{"formula": "NiSi(010) (clean surface, Pnma indexing, b = shortest axis)", "case": "Cl atom (bonded to Al, and to Ni of the surface) of intact adsorbed AlMeCl2, θ = 0.89 nm⁻²", "xc": "PBEsol ΔSCF on r2SCAN+rVV10 geometries", "remark": "not checked against measurements; the thin slab distorts; the surface is metastable, as it has a lower form; at best metastable, as a reacted form is lower", "core-level Cl 2p3/2 binding-energy shift (relative to Cl bonded to Al in gaseous AlMeCl2, after adding the adsorbate-free surface's work function) [eV]": -2.19}
{"formula": "fluorinated wurtzite-phase ZnO(10-10) carrying 11.9 F/nm²", "case": "Cl atom (bonded to Hf, and to 2 Zn of the surface) of intact adsorbed HfCl4, θ = 0.75 nm⁻²", "xc": "HSE06 ΔSCF on r2SCAN+rVV10 geometries", "remark": "not checked against measurements; the surface is metastable, as it has a lower form; at best metastable, as a reacted form is lower; a bond of the surface opens", "Cl 2p3/2 binding energy minus that of Cl bonded to Hf in gaseous HfCl4 [eV]": 0.03}
{"formula": "bare cubic TaN(100), distorted", "case": "Cl atom (in ClSn; bonded to Sn, and to Ta of the surface) of reacted SnCl4 (split into Cl2Sn (on Ta) and 2 × Cl (on Ta)), coverage 0.65 per nm²", "xc": "RPBE ΔSCF on r2SCAN+rVV10 geometries", "remark": "not checked against measurements; the thin slab distorts; the surface is metastable, as it has a lower form; the slab is probably too thin, so it may be 0.4 eV off; other products may be lower", "BE(Cl 2p3/2) + Φ(adsorbate-free surface) − BE(Cl 2p3/2, Cl bonded to Sn in SnCl4 gas) [eV]": -4.12}
{"formula": "low-cristobalite SiO2 (101) facet terminated by single silanols at 4.9/nm²", "case": "Cl atom (in C2H7Cl2HfN2; bonded to Hf; accepting an H bond from O; one of 2 alike) of the adsorbed product of the step O-HfCl3* + Me2NNH2 → O-HfCl2(NHNMe2)* + HCl (earlier: HfCl4 binds at O-H and loses Cl as HCl), θ = 0.61 nm⁻²", "xc": "HSE06 ΔSCF on r2SCAN+rVV10 geometries", "remark": "not checked against measurements; the product may have lower forms", "Cl 2p3/2 binding energy minus that of Cl bonded to Hf in gaseous HfCl4 [eV]": -1.55}
{"formula": "hydroxylated (001) surface of monoclinic HfO2 with 7.6 bridging OH groups per nm²", "case": "Cl atom (in ClHf; bonded to Hf) of the adsorbed product of the step O-H* + (O)2HfCl2* → (O)3HfCl* + HCl (earlier: HfCl4 binds at O-H and loses Cl as HCl, then the grafted group loses Cl as HCl to another O-H), θ = 0.95 nm⁻²", "xc": "PBEsol ΔSCF on r2SCAN+rVV10 geometries", "remark": "not checked against measurements; the product may have lower forms", "Cl 2p3/2 binding energy minus that of Cl bonded to Hf in gaseous HfCl4 [eV]": -2.57}
{"formula": "bare α-Al2O3(0001)", "case": "Cl atom (in Cl3Si; bonded to Si, and to Al of the surface; one of 2 alike) of the adsorbed product of the step SiCl3* → SiCl2* + Cl* (earlier: Si2Cl6 dissociates at its bond to SiCl3; SiCl3 = trichlorosilyl), coverage 0.73 per nm²", "xc": "r2SCAN ΔSCF on r2SCAN+rVV10 geometries", "remark": "not checked against measurements; the product may have lower forms", "Cl 2p3/2 binding energy minus that of Cl bonded to Si in gaseous Si2Cl6 [eV]": -2.09, "Cl 2p3/2 binding-energy shift excluding final-state relaxation, relative to Cl bound to Si in gaseous Si2Cl6 [eV]": -0.89, "Cl 2p3/2 BE shift due to final-state effects, referenced to Cl bound to Si in Si2Cl6 vapor [eV]": -1.20}
{"formula": "OH-terminated bixbyite Y2O3(111) with a bridging OH density of 3.1 nm⁻²", "case": "Cl atom (bonded to 3 Y of the surface) of reacted SiMe3Cl (split into C3H9Si (on O) and Cl (on Y)), θ = 0.52 nm⁻²", "xc": "HSE06 ΔSCF on r2SCAN+rVV10 geometries", "remark": "not checked against measurements; other products may be lower", "Cl 2p3/2 binding energy shift relative to Cl bonded to Si in gas-phase trimethylchlorosilane [eV]": -3.07}
{"formula": "clean Si0.5Ge0.5(100)-p(2×2) with buckled dimers", "case": "Cl atom (bonded to Hf, and to Si of the surface; one of 2 alike) of intact adsorbed HfCl4, θ = 0.82 nm⁻²", "xc": "PBEsol ΔSCF on r2SCAN+rVV10 geometries", "remark": "not checked against measurements; one random arrangement of the alloy", "Cl 2p3/2 binding energy minus that of Cl bonded to Hf in gaseous HfCl4 [eV]": -1.51}